formula & system & theory & remark & result \\
\hline
(2×1)-O/W(110) with 1/2 ML of O at 3-fold sites & MoO2Cl2 adsorbed on a full inhibitor layer of (dimethylamino)trimethylsilane (bound by SiMe3(NMe2) → SiC3H9* + C2H6N*; 1.2 per nm²), 1.70 nm² supercell, gas pressure 10 Pa & transition-state theory on r²SCAN+rVV10 & not checked against measurements; with estimated vibrations & log10 θ$_{eq}$ of the intact molecule at 400 °C, neglecting reactions 0.0 \\
H/Ge(100)-(2×1) at one H per dimer atom & reaction Ge-H* + Si2H6 → Ge-SiH3* + SiH4, 1.28 nm² periodic slab model & HSE06-D3(BJ)//r²SCAN+rVV10 & not checked against measurements; other bonds change too & final-state energy with products adsorbed, relative to reactants at infinite separation -0.72 eV; reaction energy including product desorption, relative to the separated reactants -0.50 eV; reaction energy for desorption of the gaseous product 0.22 eV \\
amorphous SiO$_2$ film surface with an areal OH density of 4.1/nm² & MoCl5 adsorbed on a full inhibitor layer of benzoic acid (bound by PhCOOH + OH* → C7H5O2* + H2O; 3.4 per nm²), less one molecule per cell,, 1.45 nm² periodic slab model & transition-state theory on HSE06-D3(BJ)//r²SCAN+rVV10 & not checked against measurements; one patch of a glass that a learned potential made; the slab has a lower form; with estimated vibrations & Arrhenius activation energy E$_a$,des for desorption of the intact molecule, T = 400 °C 1.39 eV; log10 of the molecular desorption rate constant in s⁻¹ at 250 °C 5.0; log10 of the molecular desorption rate constant in s⁻¹ at 400 °C 8.0; log10 of the molecular desorption rate constant in s⁻¹ at 550 °C 9.9 \\
hydroxylated rutile SnO$_2$(110), with 4.7 terminal OH and 4.7 bridging OH per nm² & bis(ethylcyclopentadienyl)ruthenium adsorbed on a full inhibitor layer of (dimethylamino)trimethylsilane (bound by SiMe3(NMe2) + H* → SiC3H9* + C2H7N; 2.3 per nm²), 1.29 nm² periodic slab model & transition-state theory on optB88-vdW//r²SCAN+rVV10 & not checked against measurements; sensitive to the slab's thickness; with estimated vibrations & log10 of the molecular desorption rate constant in s⁻¹ at 150 °C 11.4; log10 of the molecular desorption rate constant in s⁻¹ at 250 °C 12.7 \\
clean (0001) facet of Ru & reaction NiCp2 → Ni(C5H5)* + C5H5* (NiCp2 = bis(cyclopentadienyl)nickel) at a full inhibitor layer of (dimethylamino)trimethylsilane (bound by SiMe3(NMe2) → SiC5H14N* + ½ H2; 1.9 per nm²), 1.57 nm² supercell, gas pressure 10 Pa & transition-state theory on optB88-vdW//r²SCAN+rVV10 & not checked against measurements; from a constrained structure, not a true saddle; the inhibitors move aside, over an unknown barrier; the top may be a constrained point on the way into the layer; with estimated vibrations & log10 of the forward rate constant from the adsorbed state (s⁻¹) at 250 °C 4.6 \\
native oxide of Co metal (wurtzite CoO(0001) model, 5.7 bridging OH groups per nm²) & reaction O-H* + Ru(cymene)(chd) → O-Ru(cymene)(chd·H)* (Ru(cymene)(chd) = (1,3-cyclohexadiene)(p-cymene)ruthenium), 1.40 nm² periodic slab model & optB88-vdW//r²SCAN+rVV10 & r2SCAN+rVV10 missed its lab check on barriers; a lower path may exist; this method nearly closes the oxide's gap & activation energy from the adsorbed state 0.95 eV; apparent barrier (transition state vs. separated reactants) -0.36 eV \\
amorphous MoO$_3$ slab with a surface OH density of 4.1 per nm², modeling the native oxide on molybdenum & bis(ethylcyclopentadienyl)ruthenium adsorbed on a full inhibitor layer of 3-hexyne (bound by hexyne + H* → C6H11*; 2.7 per nm²), 1.46 nm² supercell, gas pressure 10 Pa & transition-state theory on HSE06-D3(BJ)//r²SCAN+rVV10 & not checked against measurements; one patch of a glass that a learned potential made; with estimated vibrations & log10 θ$_{eq}$ of the intact molecule at 250 °C, neglecting reactions -8.6 \\
bare (100) face of TiC & reaction Ru(EtCp)2 → C14H17Ru* + H* (by C-H scission; Ru(EtCp)2 = bis(ethylcyclopentadienyl)ruthenium) at a full inhibitor layer of butanethiol (bound by BuSH → C4H9S* + H*; 2.5 per nm²), less one molecule per cell,, 1.21 nm² supercell, gas pressure 10 Pa & transition-state theory on r²SCAN+rVV10 & not checked against measurements; an unconfirmed saddle; with estimated vibrations & Arrhenius activation energy for reaction from the adsorbed state (250 °C) 2.11 eV; log10 of the prefactor of the reaction from the adsorbed state in s⁻¹ at 250 °C 13.1; log10 of the forward rate constant from the adsorbed state (s⁻¹) at 250 °C -7.2; lg(k$_{rev}$/s⁻¹), T = 250 °C 3.7; lg(r$_f$ / s⁻¹) per site, reverse reaction excluded, T = 250 °C -10.6 \\
clean (111) facet of Cu & reaction Hf(OiPr)4 → Hf(OiPr)3* + OiPr* (Hf(OiPr)4 = tetraisopropoxohafnium) at a full inhibitor layer of acetic acid (bound by AcOH → C2H3O2* + ½ H2; 6.7 per nm²), 1.48 nm² periodic slab model & optB88-vdW//r²SCAN+rVV10 & not checked against measurements; a higher saddle may lie on the way; a surface atom is drawn up, over an unknown barrier; from a constrained structure, not a true saddle; the inhibitors move aside, over an unknown barrier & apparent barrier (transition state vs. separated reactants) 1.26 eV; activation energy from the adsorbed state 2.33 eV; shift of the transition-state energy by the inhibitor, inhibited less uninhibited surface, each at its best site 2.37 eV \\
wurtzite-phase ZnO(0001) hydroxylated to a coverage of 5.6 bridge-bonded OH per nm² & reaction O-[C3H9Si]* + Hf(NMe2)4 → O-Hf(NMe2)3* + [C3H9Si]NMe2 (Hf(NMe2)4 = tetrakis(dimethylamido)hafnium) at a full inhibitor layer of (dimethylamino)trimethylsilane (bound by SiMe3(NMe2) + H* → SiC3H9* + C2H7N; 2.8 per nm²), 1.44 nm² supercell, gas pressure 10 Pa & transition-state theory on rev-vdW-DF2//r²SCAN+rVV10 & not checked against measurements; a higher saddle may lie on the way; from a constrained structure, not a true saddle; the polar slab has an unscreened field; with estimated vibrations & log10 of the forward rate constant from the adsorbed state (s⁻¹) at 250 °C -23.9 \\
a-Si$_3$N$_4$ with 4.3 NH$_2$/nm² and 4.3 NH/nm² & reaction N-H* + Hf(NMe2)4 → N-Hf(NMe2)3* + HNMe2 (Hf(NMe2)4 = tetrakis(dimethylamido)hafnium) at a full inhibitor layer of benzoic acid (bound by PhCOOH + NH2* → C7H5O2* + NH3; 4.3 per nm²), 1.16 nm² supercell, gas pressure 10 Pa & transition-state theory on HSE06-D3(BJ)//r²SCAN+rVV10 & not checked against measurements; from a constrained structure, not a true saddle; its edge-sharing tetrahedra may be unusually reactive; one patch of a glass that a learned potential made; the final products' energy is unknown; the slab has a lower form; with estimated vibrations & log10 of the net turnover frequency in s⁻¹ at 150 °C, neglecting competing reactions -99.3; log10 of the net turnover frequency in s⁻¹ at 250 °C, neglecting competing reactions -81.6; log10 of the net turnover frequency in s⁻¹ at 350 °C, neglecting competing reactions -69.6 \\
clean (110) facet of Mo & reaction WCl5 → WCl4* + Cl*, 1.12 nm² periodic slab model & rev-vdW-DF2//r²SCAN+rVV10 & not checked against measurements; a structure isn't fully relaxed & ΔE, separated reactants → adsorbed products, annealed surface -6.81 eV \\
bare TiN(100) & bis(ethylcyclopentadienyl)ruthenium adsorbed on a full inhibitor layer of butylsilane (bound by SiH3(nBu) → SiC4H11* + ½ H2; 5.6 per nm²), 1.78 nm² cell & optB88-vdW//r²SCAN+rVV10 & not checked against measurements & E$_{ads}$ of the molecule (negative = bound) -0.63 eV \\
amorphous WO$_3$ with 4.1 × 10¹⁴ OH/cm² (model of W native oxide) & reaction C6H11O* + H2O → C6H12O + OH* at a full inhibitor layer of 3-hexyne (bound by hexyne + H* → C6H11*; 2.7 per nm²), 1.46 nm² supercell, gas pressure 10 Pa & transition-state theory on r²SCAN+rVV10 & this method missed its lab check on layers' densities and losses; one patch of a glass that a learned potential made; the loss may only thin the layer & log10 of the net turnover frequency in s⁻¹ at 150 °C, neglecting competing reactions -13.1; log10 of the net turnover frequency in s⁻¹ at 250 °C, neglecting competing reactions -10.6; log10 of the net turnover frequency in s⁻¹ at 350 °C, neglecting competing reactions -8.8; log10 of the net turnover frequency in s⁻¹ at 450 °C, neglecting competing reactions -7.6 \\
bare amorphous HfO$_2$ surface & reaction Ru(PhEt)(Et-chd) → Ru(PhEt)* + Et-chd (Ru(PhEt)(Et-chd) = (1-ethyl-1,4-cyclohexadiene)(ethylbenzene)ruthenium), 1.19 nm² supercell, gas pressure 10 Pa & transition-state theory on rev-vdW-DF2//r²SCAN+rVV10 & this method missed its lab check on sticking probabilities; a lower path may exist; crowded by its periodic images; one patch of a glass that a learned potential made & log10 of the net turnover frequency in s⁻¹ at 150 °C, neglecting competing reactions -4.2; log10 of the net turnover frequency in s⁻¹ at 250 °C, neglecting competing reactions -2.4; log10 of the net turnover frequency in s⁻¹ at 350 °C, neglecting competing reactions -1.9; log10 of the net turnover frequency in s⁻¹ at 450 °C, neglecting competing reactions -1.6 \\
bare C54-TiSi2(001) & H2O adsorbed on a full inhibitor layer of butanethiol (bound by BuSH → C4H9S* + H*; 5.1 per nm²), 1.57 nm² cell & r²SCAN+rVV10 & the slab has a lower form & adsorption-induced dipole moment per cell, positive if its positive end points away from the surface -0.17 e Å; change in work function upon adsorption 0.19 eV; ZPE correction to the adsorption energy 0.07 eV; harmonic-limit adsorption entropy at 250 °C, 1 bar -126 J/(mol K) \\
Si(100)-(2×1), with one Cl on each dimer atom & (cyclopentadienyl)tris(dimethylamido)hafnium adsorbed, 1.18 nm² cell & transition-state theory on r²SCAN+rVV10 & not checked against measurements; an electron probably moves on adsorption & log10 of the molecular desorption rate constant in s⁻¹ at 150 °C 12.7 \\
bare CoSi2(111), ending in a Si-Co-Si trilayer versus amorphous Si3N4 with 4.3 NH2 and 4.3 NH per nm² & initial uptake of MoF6 with no inhibitor, partial pressure of the precursor: 10 Pa & transition-state theory on optB88-vdW//r²SCAN+rVV10 (no better than guessing on published processes) & r2SCAN+rVV10 missed its lab check on sticking probabilities; first steps on ideal surfaces, not a film's selectivity; one patch of a glass that a learned potential made; the limits are for a further step that takes 1 s or no time; the slab has a lower form; this approach missed its lab check on selectivity; uptake on CoSi2(111) may be too high & log₁₀ of uptake rate on CoSi$_2$(111) over Si$_3$N$_4$ (lower limit, 550 °C) -0.9; upper bound on log10(r_CoSi$_2$(111)/r_Si$_3$N$_4$) at 550 °C 2.4 \\
bare TaN(100) (cubic, distorted) & reaction Ta(NMe2)5 → Ta(NMe2)4* + NMe2* (Ta(NMe2)5 = pentakis(dimethylamido)tantalum), 1.54 nm² supercell, gas pressure 10 Pa & transition-state theory on rev-vdW-DF2//r²SCAN+rVV10 & this method missed its lab check on sticking probabilities; a higher saddle may lie on the way; a structure isn't fully relaxed; its electronic state is in doubt; the adsorbed molecule has a nearly broken bond; the ideal slab's distortion is peculiar to this cell; the saddle covers only part of the step; the saddle may be that of another motion & Arrhenius activation energy for reaction from the adsorbed state (250 °C) 0.11 eV; log10 of the forward rate constant from the adsorbed state (s⁻¹) at 250 °C 11.8 \\
hydroxylated h-La$_2$O$_3$(0001) with 10.0 OH nm⁻² & reaction [C4H9S]* + HfCl4 → Cl* + [C4H9S]HfCl3 at a full inhibitor layer of butanethiol (bound by BuSH + OH* → C4H9S* + H2O; 5.8 per nm²), 1.20 nm² periodic slab model & optB88-vdW//r²SCAN+rVV10 & not checked against measurements; a higher saddle may lie on the way; from a constrained structure, not a true saddle; other bonds change too; the slab has a lower form; the surface has many forms, and lower ones may exist & apparent barrier (transition state vs. separated reactants) 1.98 eV; activation energy from the adsorbed state 2.46 eV \\
hydroxylated m-ZrO$_2$($\bar{1}$11) slab carrying 4.5 bridging OH per nm² & reaction O-H* + MoCl5 → O-MoCl4* + HCl at a full inhibitor layer of ethanol (bound by EtOH + OH* → C2H5O* + H2O; 4.5 per nm²), less one molecule per cell,, 1.33 nm² supercell, gas pressure 10 Pa & transition-state theory on optB88-vdW//r²SCAN+rVV10 & not checked against measurements; with estimated vibrations & Arrhenius activation energy for reaction from the adsorbed state (400 °C) 0.21 eV; log10 of the forward rate constant from the adsorbed state (s⁻¹) at 400 °C 12.1; lg(k$_{rev}$/s⁻¹), T = 400 °C 8.1; log10 of the probability of reaction per gas-surface collision at 400 °C 0.0 \\
amorphous Al2O3 with 7.2 OH per nm² & H2 adsorbed on a full inhibitor layer of butyltrihydroxysilane (bound by Si(nBu)(OH)3 + OH* → SiC4H11O3* + H2O; 3.6 per nm²), 1.11 nm² cell & transition-state theory on optB88-vdW//r²SCAN+rVV10 & r2SCAN+rVV10 missed its lab check on layers' densities and losses; one patch of a glass that a learned potential made; the slab has a lower form & log10 of the molecular desorption rate constant in s⁻¹ at 150 °C 12.7; log10 of the molecular desorption rate constant in s⁻¹ at 250 °C 12.6; log10 of the molecular desorption rate constant in s⁻¹ at 350 °C 12.5; log10 of the molecular desorption rate constant in s⁻¹ at 450 °C 12.4 \\
amorphous InGaZnO$_4$ film surface with an areal OH density of 6.9/nm² & (1-ethyl-1,4-cyclohexadiene)(ethylbenzene)ruthenium adsorbed, 1.16 nm² supercell, gas pressure 10 Pa & transition-state theory on r²SCAN+rVV10 & not checked against measurements; crowded by its periodic images; one patch of a glass that a learned potential made; the slab has a lower form & log10 θ$_{eq}$ of the intact molecule at 250 °C, neglecting reactions -3.4 \\